compound; space group; case; theory; remark; result
F4 O2 Rb2 S1; I4/mmm; -; SevenNet-0 (machine-learned potential); -; E_f -1.99 eV atom⁻¹
In4AlAs4Sb; R3m; -; HSE; -; mean atomic volume 28.6 Å³/atom
Mg1 Nb1 Pt2; P4/mmm; -; GGA-PBEsol; -; electron-phonon resistivity at 300 K 9.2 μΩ cm
Co1 Pt3 Si8; Pm-3m; -; GGA-PBEsol; without LO-TO splitting; highest optical phonon frequency at Γ 430 cm-1
Ba1 In3 Mg1; I-4m2; -; PBEsol+D3(BJ); -; DOS near E_F (about ±0.2 eV) 0.308 states/eV per atom
NaCd2InSeS3; Cm; -; GGA-PBEsol; -; "m_h* (harmonic average over directions) 0.401 m₀; Voigt–Reuss–Hill shear modulus 12.53 GPa; E_VRH 34.44 GPa; maximum phonon frequency at Γ (simulation cell) 307.3 cm-1; ΔH_mix relative to NaCd2InS4 (I-42m) and NaCd2InSe4 (I-42m) 1.487 meV/atom; ν_VRH 0.374"
Al3 As6 Ga4 P1; R3m; +1.5% uniaxial strain parallel to [0001]; GGA-PBEsol; -; lowest optical phonon frequency at Γ (imaginary shown as negative) 36.00 cm-1
Ba2 Se1 Sr2 Te7 Ti2; P1; -; GGA-PBEsol; doubtful; low-frequency dielectric constant 16.4